At the LDA on r2SCAN+rVV10 geometries level, a slab model of the tetragonal HfO$_{2}$ (001) surface (P42/nmc, free-standing, 6 cation layers) (indexed on a 3.6 × 3.6 × 5.2 Å cell, with 4 H2O taken up on each face per 25 Å² cell) (remark: not checked against measurements; it may have no barrier to the lower form; only metastable) shows an energy measured from the monoclinic (P21/c) bulk and a reservoir of free H$_{2}$O at 0 K of -356.4 meV per cation.